compound  symmetry  case  theory  result
HgGeSe(11-20) surface  P3m1  5.9 Å thick layer  MS0  IP 4.37 eV
Ag12In6Sn  R-3  neutral Va_{In}, supercell size: 38 atoms, reference: pure elements  r²SCAN+D3(BJ)  defect formation energy 0.23 eV
Ni2AgSn4(10-11) surface  R-3m  10.9 Å thick layer  r2SCAN  workfunction 4.41 eV
LiO2  Pa-3  (001) surface, 7.2 Å film  r2SCAN  density of states within about 0.2 eV of the Fermi energy 0.935 states/eV per atom
SrMg4La  F-43m  Zn_{Mg}, 1 of 16 replaced  vdW-DF2  density of states within about 0.4 eV of the Fermi energy 0.849 states/eV per atom
HfZrSnS6  R3  -  TASK  computed direct band gap 1.847 eV
ZrIrP(10-10) surface  P-62m  5.5 Å thick layer  r2SCAN  workfunction 3.55 eV
Sc2Ru3Al(100) surface  Cmmm  10.8 Å thick layer  PET-MAD-S 1.6 (machine-learned potential)  E_surf 2.26 J m-2